r2SCAN+U gives Ba$_{4}$YCo$_{3}$O$_{12}$ (space group Cm, monoclinic) a principal component of the electric field gradient at the yttrium site of 0.87 ×10²¹ V/m² and an electric field gradient asymmetry η at the yttrium nucleus of 0.06. r2SCAN gives BaHfH$_{6}$ (space group P2/c, monoclinic) an energy separation between the two highest valence bands of 0.44 eV. r2SCAN gives TiAg$_{2}$ (space group P4/nmm, tetragonal) an avg. Bader charge (Ag) of -0.24 e. r2SCAN predicts that CaRu2Zn2B (space group P4/mmm) has a shear modulus μ of 53.0 GPa, a Young's modulus of 139 GPa, a Poisson ratio (ν) of 0.31, a mass per unit volume of 6.73 g cm⁻³, a bulk modulus B of 118 GPa and a universal anisotropy factor A$_{U}$ of 1.5. r2SCAN+rVV10 predicts that LiGaHfCl6 (space group P-31c) has a Bader volume averaged over Li sites of 3.6 Å³, a Bader volume averaged over Ga sites of 23.1 Å³, a Bader volume averaged over Hf sites of 11.5 Å³ and a Bader volume averaged over Cl sites of 31.5 Å³. r2SCAN gives BaSrMgAl (space group F-43m, cubic) a L* value of 84, an a* of -5, a CIELAB yellow-blue coordinate b* of 2 and a CIELAB chroma of 5. r2SCAN predicts that Mg$_{2}$Ir$_{3}$PtSi$_{4}$ (space group P-4m2, tetragonal) has a computed band gap with SOC of 0.00 eV. r2SCAN + spin-orbit coupling predicts that PbC$_{10}$N$_{2}$H$_{8}$Br$_{2}$ (space group C2/m, monoclinic) has a r²SCAN energy gap with spin-orbit interaction of 2.27 eV. r2SCAN shifted to the HSE06 gap predicts that Ca2GdSbO6 (space group Pc) has a zero-frequency electronic refractive index of 1.89, an electronic dielectric constant of 3.57, an index of refraction at 589 nm of 1.92, a birefringence in the long-wavelength limit of 0.031, a birefringence Δn at 589 nm of 0.032 and a constringence of 47. r2SCAN predicts that Sm$_{3}$FeAlS$_{7}$ (space group P6$_{3}$, hexagonal) has an E$_{form}$ of -1.87 eV atom⁻¹. r2SCAN+rVV10 gives Y4SeS5 (space group Immm) a c-axis hole effective mass of 0.33 m0, a hole effective mass along a of 0.79 m0 and a hole effective mass along b of 5.5 m0. r2SCAN gives LaCu$_{2}$AlSi (space group P4/nmm, tetragonal) an absorptive part ε$_{2}$ of the interband dielectric function averaged from 800 to 2500 nm of 25. r2SCAN+U predicts that Mn$_{5}$Ti$_{3}$O$_{16}$ (space group Cm, monoclinic) has a manganese 3d occupation number per atom of 4.8, a band center ε_3d − E$_{VBM}$ of occupied Mn states of -3.74 eV, a titanium 3d occupation number per atom of 1.9, a band center ε_3d − E$_{VBM}$ of occupied Ti states of -3.29 eV, an oxygen 2p occupation number per atom of 4.9 and a band center ε_2p − E$_{VBM}$ of occupied O states of -2.64 eV. r2SCAN+rVV10 gives Te$_{3}$Se (space group Pmmn, orthorhombic) a plasma energy ħω_p of 2.12 eV, an rms Fermi velocity ⟨v_F²⟩^(1/2) of 4.67 ×10⁵ m/s, a ρ·λ of 55.2 ×10⁻¹⁶ Ω m², a smallest intraband plasma frequency of 1.65 eV, a largest intraband plasma frequency of 2.49 eV and a best-axis ρλ of 41.3 ×10⁻¹⁶ Ω m². r2SCAN+rVV10 predicts that YSbTe (space group P4/nmm, tetragonal) has an ε′(633 nm) of 3.9 and an imaginary part of the relative permittivity at 633 nm of 6.4. r2SCAN predicts that MgNi2Ge (space group P63/mmc) has an imaginary dielectric function ε$_{2}$ (interband only) at 3 eV of 8.8 and an imaginary dielectric function ε$_{2}$ (interband only) at 5 eV of 5.5. r2SCAN predicts that CdRuTeO$_{6}$ (space group P-31c, trigonal) has a highest spin moment in any atom-centred sphere of 1.13 Bohr magnetons. r2SCAN + spin-orbit coupling gives FrAs$_{2}$ (space group C2/m, monoclinic) a VB spin splitting of 0.00 meV, a linear spin-splitting coefficient for holes of 0.00 eV Å, a spin-splitting energy ΔE (CB) of 0.00 meV and a CB spin-splitting coefficient α of 0.00 eV Å. r2SCAN gives CeRh3 (space group Pm-3m) a N(E$_{F}$) of 0.78 per eV per atom. r2SCAN predicts that AcHF$_{4}$ (space group Cmcm, orthorhombic) has an energy separation between the two highest valence bands of 0.00 eV. r2SCAN+U predicts that Cu$_{3}$Cr$_{4}$(PO$_{4}$)$_{6}$ (space group P-1, triclinic) has a logarithmic volume derivative of the magnetic moment of 0.08 and a bulk modulus B of 143 GPa. r2SCAN+U gives Li$_{4}$MnCl$_{6}$F (space group I-4m2, tetragonal) a m$_{h}$* (ab plane) of 3.7 m0 and a c-axis hole effective mass of 1.2 m0. r2SCAN predicts that Sc$_{4}$RhZn$_{2}$Al (space group R-3m, rhombohedral) has a N(E$_{F}$) of 0.54 per eV per atom. r2SCAN+rVV10 predicts that Ba2CaSnTe4 (space group P2/m) has a hydrostatic pressure coefficient of the energy gap of -109 meV/GPa, a computed hydrostatic deformation potential of the gap (dE_g/dlnV) of 4.08 eV and a bulk modulus B of 37.3 GPa.